At the r2SCAN+rVV10 level, melt-quenched amorphous Si0.76La0.24O0.788N0.728 (remark: a learned potential made the glass; this method failed its lab check; its conductivities tend to be low) shows an AF thermal conductivity at 100 K of 0.343 W/m-K, an AF thermal conductivity at 150 K of 0.499 W/m-K, an AF thermal conductivity at 200 K of 0.617 W/m-K, an AF thermal conductivity at 250 K of 0.704 W/m-K, an AF thermal conductivity at 400 K of 0.860 W/m-K and an AF thermal conductivity at 500 K of 0.915 W/m-K.
At the r2SCAN+rVV10 level, melt-quenched amorphous Ge23Te48Se29 (remark: a learned potential made the glass; this method failed its lab check; its conductivities tend to be low) shows an AF thermal conductivity at 600 K of 0.124 W/m-K.
According to r2SCAN+rVV10, melt-quenched amorphous 66HfO2-34ZrO2 (mol%) (remark: a learned potential made the glass; this method failed its lab check; its conductivities tend to be low) has an AF thermal conductivity at 100 K of 0.423 W/m-K, an AF thermal conductivity at 150 K of 0.591 W/m-K, an AF thermal conductivity at 200 K of 0.717 W/m-K, an AF thermal conductivity at 250 K of 0.808 W/m-K, an AF thermal conductivity at 400 K of 0.954 W/m-K and an AF thermal conductivity at 500 K of 0.999 W/m-K.
According to r2SCAN+rVV10, melt-quenched amorphous Ge22Se66S7Te5 (remark: a learned potential made the glass; this method failed its lab check; its conductivities tend to be low) has an AF thermal conductivity at 600 K of 0.134 W/m-K.
According to r2SCAN+rVV10, melt-quenched amorphous Si0.59Sr0.33Ca0.08O0.651N0.626 (remark: a learned potential made the glass; this method failed its lab check; its conductivities tend to be low) has an AF thermal conductivity at 600 K of 0.796 W/m-K.
According to r2SCAN+rVV10, an amorphous solid of 10.0% Ga, 30.0% Ge, 60.0% Se by atoms (remark: a learned potential made the glass; this method failed its lab check; its conductivities tend to be low) has an AF thermal conductivity at 100 K of 0.164 W/m-K, an AF thermal conductivity at 150 K of 0.177 W/m-K, an AF thermal conductivity at 200 K of 0.183 W/m-K, an AF thermal conductivity at 250 K of 0.186 W/m-K, an AF thermal conductivity at 400 K of 0.189 W/m-K and an AF thermal conductivity at 500 K of 0.190 W/m-K.
According to r2SCAN+rVV10, melt-quenched amorphous Si22Ge19As7Se52 (remark: a learned potential made the glass; this method failed its lab check; its conductivities tend to be low) has an AF thermal conductivity at 600 K of 0.178 W/m-K.
According to r2SCAN+rVV10, melt-quenched amorphous Si0.67Al0.33O0.937N0.599 (remark: a learned potential made the glass; this method failed its lab check; its conductivities tend to be low) has an AF thermal conductivity at 600 K of 1.52 W/m-K.
At the r2SCAN+rVV10 level, melt-quenched amorphous Sb25Ge21Se54 (remark: a learned potential made the glass; this method failed its lab check; its conductivities tend to be low) shows an AF thermal conductivity at 100 K of 0.144 W/m-K, an AF thermal conductivity at 150 K of 0.153 W/m-K, an AF thermal conductivity at 200 K of 0.157 W/m-K, an AF thermal conductivity at 250 K of 0.159 W/m-K, an AF thermal conductivity at 400 K of 0.161 W/m-K and an AF thermal conductivity at 500 K of 0.161 W/m-K.
According to r2SCAN+rVV10, melt-quenched amorphous Si64C17N11O8 (density 2.235 g/cm³) (remark: a learned potential made the glass; this method failed its lab check; its conductivities tend to be low) has an AF thermal conductivity at 100 K of 0.355 W/m-K, an AF thermal conductivity at 150 K of 0.505 W/m-K, an AF thermal conductivity at 200 K of 0.599 W/m-K, an AF thermal conductivity at 250 K of 0.658 W/m-K, an AF thermal conductivity at 400 K of 0.744 W/m-K and an AF thermal conductivity at 500 K of 0.769 W/m-K.
At the r2SCAN+rVV10 level, melt-quenched amorphous 58ZnO-42SnO2 (mol%) (remark: a learned potential made the glass; this method failed its lab check; its conductivities tend to be low) shows an AF thermal conductivity at 100 K of 0.459 W/m-K, an AF thermal conductivity at 150 K of 0.604 W/m-K, an AF thermal conductivity at 200 K of 0.703 W/m-K, an AF thermal conductivity at 250 K of 0.770 W/m-K, an AF thermal conductivity at 400 K of 0.874 W/m-K and an AF thermal conductivity at 500 K of 0.904 W/m-K.
At the r2SCAN+rVV10 level, melt-quenched amorphous 10BaO-90TeO2 (mol%) (remark: a learned potential made the glass; this method failed its lab check; its conductivities tend to be low) shows an AF thermal conductivity at 600 K of 0.548 W/m-K.